Formula & Space group & System & expt. & Theory & Result \\
\hline
HfTaTe & P4/nmm & - & - & r²SCAN+rVV10 & highest plasma frequency of any direction 3.64 eV; mean plasma frequency within the layers 3.64 eV \\
Hg$_3$Se & P4/mmm & - & - & r2SCAN & density 10.68 g/cm³; energy above competing phases 120 meV/atom; cohesive energy 0.99 eV/atom; states at Fermi level 0.35 per eV per atom \\
HoCuAl2 & R-3m & - & - & r2SCAN & volume 17.6 Å³/atom \\
Ru$_3$Sb$_2$Zr$_2$ & R3m & - & - & r2SCAN & density 9.42 g/cm³; energy above competing phases -129 meV/atom; cohesive energy 5.75 eV/atom \\
Ag$_7$BaO$_8$ & Pm-3 & - & - & r2SCAN & calculated band gap 0.00 eV \\
LiLaCu2P2 & P-3m1 & - & - & r2SCAN & density 5.73 g/cm³; energy above competing phases -53 meV/atom; cohesive energy 4.26 eV/atom; states at Fermi level 0.05 per eV per atom \\
Bi$_{12}$O$_{20}$Sn & I23 & - & - & r2SCAN & hole mass in the heaviest direction 1.35 mₑ; holes' distance to the next band at their edge 0.00 eV; electrons' least distance to the next band, among the states near their edge 0.00 eV; holes' least distance to the next band, among the states near their edge 0.00 eV; distance from the electrons' edge to the other spin's 0.00 eV; distance from the holes' edge to the other spin's 0.00 eV \\
hexagonal CdH$_2$O$_2$ & - & - & formation enthalpy = -561 kJ/mol (hexagonal, 298 K) & r²SCAN+rVV10 & energy of formation -1.19 eV/atom \\
BaNiS2 & Cmcm & - & - & HSE06 & calculated least direct gap 1.61 eV \\
BaMoO$_4$ & I4$_1$/amd & - & BaMoO4 (scheelite, I41/a): optical gap = 4.5 eV (powder, ball-milled 5 h at 500 rpm, crystallite size 24 nm, UV-Vis absorption) & HSE06 & calculated least direct gap 5.45 eV \\
F$_6$Ge$_2$TeTi & Amm2 & no spin & - & r²SCAN+D4 & density 4.04 g/cm³ \\
WAl5 & R-3c & - & - & phonons alone in r²SCAN, at 300 K & mean free path of electrons at 300 K in r2SCAN 12.4 nm \\